Calculated properties

When Nd3WO6(BO3) (#173) is calculated with r2SCAN, the phonon free energy at 50 K is 74 meV per atom, the phonon free energy at 100 K is 73 meV per atom, the phonon free energy at 200 K is 63 meV per atom, the phonon free energy at 298 K is 46 meV per atom, the phonon free energy at 600 K is -40 meV per atom and the phonon free energy at 1000 K is -208 meV per atom.